First-principles data

Formula  System  Method  Mean Hf-O bond length between it and the substrate before the kick [angstrom]  Mean Br-Hf bond length between it and the substrate before the kick [angstrom]  Mean internal Hf-Br bond length of the group before the kick [angstrom]  pre-recoil total Bader charge of the fragment [e]  Atoms-in-molecules (AIM) charge on the kicked Hf before the impulse [e]  Average net atomic charge (Bader) per Hf atom bonded to it before the recoil is applied [e]
rearranged form of bare monoclinic HfO2(001), then modified (O replaced by 2 Br: 2.8 per nm²)  recoil ejection of HfBr2 from the surface, kick along the outward normal to the group HfBr2 as a whole with ligands that it shared with its neighbours, which has 3 Hf-O and 2 Br-Hf bonds to the surface and whose Hf lies 2.47 Å below the highest atom, 1.06 nm² cell at 0 K  r2SCAN  1.99  3.00  2.62  1.18  2.44  2.55